{"compound": "CaTiTeO6", "space_group": "Pc", "method": "r²SCAN", "volume [Å³ per atom]": 12.1}